Simulation summary

compound & system & theory & remark & result \\
\hline
amorphous Ta2O5 between TiN(001) electrodes with 5.2 more O per nm² & Ta atom (bonded to 4 O at 1.82 to 1.88 Å; 3.7 Å into the amorphous Ta2O5 from the electrode's outer plane) in a stack & DFT-r2SCAN & one small model of the interface & Bader atomic charge QB(Ta) in the electronic ground state 2.92 e \\
gas-phase dissociative electron attachment e⁻ + Co(allyl)(CO)2 → Co(allyl)(CO)⁻ + CO & - & ωB97M-V//ωB97X-D3(BJ) & not checked against measurements; the double hybrid and the other functionals disagree & thermodynamic energy threshold E_thr at 0 K 0.35 eV \\
Al(C₂H₅)₂(acac) on NiAl(110) terminated by both Al and Ni & acac: acetylacetonate & rev-vdW-DF2 & - & ΔZPE_ads -0.02 eV; net QTAIM charge on the adsorbate -1.40 e; adsorption-induced work function change at a coverage of one adsorbate per 1.64 nm² -0.38 eV; top harmonic vibrational frequency of the adsorbed species 3022 1/cm \\
missing oxygen atom in the amorphous InGaZnO₄ network & 168-atom sample no. 2 & DFT-r2SCAN & a learned potential made the glass; not checked against measurements & effective long-range hopping barrier with the deepest site as energy zero, charge +2 1.15 eV \\
splitting of a free SiBr₂I₂ molecule into neutral SiBr₂I and I fragments & - & CCSD(T)//ωB97X-D3(BJ) & not checked against measurements & 0 K bond dissociation energy 2.86 eV \\
reaction MgF(g) → Mg(g) + F(g) & - & ωB97M-V//ωB97X-D3(BJ) & not checked against measurements & 0 K bond dissociation energy 4.26 eV \\
vapor-phase H₂O addition to VOCl₃ producing V(OH)₂Cl₃ & - & ωB97X-D3(BJ) & - & entropy of the singlet transition state relative to the separated reactants at 298 K and 1 bar -147.4 J/(mol K); ΔZPE‡ (singlet, relative to separated reactants) -0.9 kJ mol⁻¹ \\
gas-phase reaction W((CH3)3CN)2(N(CH3)2)2 → W((CH3)3CN)(N(CH3)2)2 + (CH3)3CN & - & r2SCAN+rVV10//PBE0-D3(BJ) & not checked against measurements; a species has a lower, rearranged form & molar reaction enthalpy at 298 K 513.5 kJ mol⁻¹ \\
neutral complex [Zn(HO₂)(OH)(H₂O)₃] in water & trigonal bipyramidal, singlet, ligand bound by 1 O, protonated at O; ligand, in any protonation state: peroxide & ωB97M-V/SMD//B3LYP-D4 with 12 explicit outer waters & - & combined IAO charge of all outer-sphere H2O molecules -0.06 e \\
polar Pca2₁ phase of HfO₂ with 6.25 cat.% Ce & stress-free, one quasi-random Hf30Ce2O64 cell & DFT (LDA) & not checked against measurements & mean optical dielectric constant 5.34 \\
aluminum nitride (AlN) & nitrogen monovacancy (V_N), charge +3, no free-carrier scattering, 1e20 defects/cm³ & PBEsol (partly with r2SCAN force constants) + T-matrix and Boltzmann transport & the same calculation in r2SCAN missed its lab check on dopants that give free carriers; the defect's scattering is probably a little low; a lower structure may have been missed; this charge state may not be the stable one & phonon thermal conductivity normal to the c-axis at 300 K 128 W m-1 K-1; lattice contribution to the thermal conductivity in the c direction at 300 K 121 W m-1 K-1 \\
gas-phase silylation Nb((CH3)3CN)(N(CH3)2)3 + Si2H6 → Nb((CH3)3CN)(N(CH3)2)2(SiH3) + SiH3N(CH3)2 & - & transition-state theory with Eckart tunneling on PBE0-D3(BJ)//ωB97X-D3(BJ) & not checked against measurements & log10 k at 100 °C (high-pressure limit, k in cm³ molecule⁻¹ s⁻¹) -22.5; log10 k at 200 °C (high-pressure limit, k in cm³ molecule⁻¹ s⁻¹) -21.1; log10 k at 300 °C (high-pressure limit, k in cm³ molecule⁻¹ s⁻¹) -20.2; log10 k at 400 °C (high-pressure limit, k in cm³ molecule⁻¹ s⁻¹) -19.5 \\